First-principles data

Q: What does PBE give for a (11-20) slab of B<sub>2</sub>NP (space group #160) (5.8 Å thick)?
A: The surface energy is -0.12 J/m2.

Task: estimate the PBE result for a (10-10) slab of IrMn<sub>3</sub> (space group #194) (8.9 Å thick) (remark: doubtful).
Answer: surface energy 2.72 J/m2

Q: What does LDA give for a (100) slab of ordered Ga<sub>0.5</sub>Al<sub>0.5</sub>P (space group #115) (17.3 Å thick)?
A: The surface energy is 1.05 J/m2.

Task: estimate the rev-vdW-DF2 result for a (010) slab of Sn<sub>5</sub>Sb (space group #8) (9.1 Å thick) (remark: doubtful: it includes the strain energy of another functional's geometry).
Answer: surface energy 0.51 J/m2

Task: estimate the PBE result for a (11-20) slab of AlBP<sub>2</sub> (space group #156) (7.0 Å thick) (remark: doubtful: it includes the strain energy of another functional's geometry).
Answer: surface energy 0.54 J/m2

Task: estimate the MS2 result for a (110) slab of lithium gallium sulfide (space group #122) (10.0 Å thick) (remark: doubtful: it includes the strain energy of another functional's geometry).
Answer: surface energy 0.57 J/m2

Q: What does PET-OMAD-S (machine-learned potential) give for the (11-20) surface of AuAg (space group R-3m) (7.3 Å film)?
A: The surface energy is 1.26 J/m2.

Q: What does PET-OMat-S (machine-learned potential) give for a (110) slab of NiPdCoMn (space group #25) (6.4 Å thick)?
A: The surface energy is 1.62 J/m2.

Task: estimate the rigid-ion Morse (force field) result for the (010) surface of SnGeO4 (space group Cmmm) (13.1 Å film).
Answer: surface energy 1.89 J/m2

Q: What does SevenNet-0 (machine-learned potential) give for a (001) slab of zinc metastannate (space group #12) (11.8 Å thick)?
A: The surface energy is 0.55 J/m2.

Task: estimate the PBEsol result for a (311) slab of fcc aluminum (8.5 Å thick).
Answer: surface energy 1.16 J/m2
In the lab, Al (fcc, Fm-3m) shows a mean surface energy of 1.1 J/m².

Q: What does PBE give for a (100) slab of MoWGe<sub>2</sub>Si<sub>2</sub> (space group #12) (4.0 Å thick)?
A: The surface energy is 1.68 J/m2.

Q: What does r2SCAN+D3(BJ) give for the (001) surface of γ-TeO2 (space group P212121) (17.6 Å film) (remark: doubtful: it includes the strain energy of another functional's geometry)?
A: The surface energy is 0.71 J/m2.

Q: What does PET-OMat-S (machine-learned potential) give for the (0001) surface of hcp Co (space group P63/mmc) (11.9 Å film)?
A: The surface energy is 2.11 J/m2.
Experiment gives Co (β (HCP), P63/mmc) a mean surface energy of 2.1 J/m².

Q: What does PBE give for the (11-20) surface of WC-type NbN (space group P-6m2) (5.9 Å film) (remark: doubtful: it includes the strain energy of another functional's geometry)?
A: The surface energy is 2.84 J/m2.

Q: What does MACE-MPA-0 (machine-learned potential) give for a (11-20) slab of silver gallium oxide (space group #156) (9.3 Å thick) (remark: doubtful: the cells may differ in a second way, such as a distortion that only some of them made, so their differences needn't come from the stated change)?
A: The surface energy is -0.42 J/m2.